Simulation summary

[vdW-DF-cx] Cr3Ge in Fm-3m: DOS within ~0.2 eV of EF = 0.891 states/eV per atom, mean Fermi velocity ⟨vF⟩ = 2.332 10⁵ m/s, spin polarisation in the vicinity of the Fermi level = -26.03 %, highest spin moment of any atom = 1.261 μ_B
[DFT-PBEsol] tetragonal La₂CuIrAs₂O₂ in P-4m2, (001) plane strained biaxially by -1.5%: DOS within ~0.2 eV of EF = 0.441 states/eV per atom, strain-induced change in total energy = 3.643 meV atom⁻¹, mean biaxial stress (tension positive) = -2.110 GPa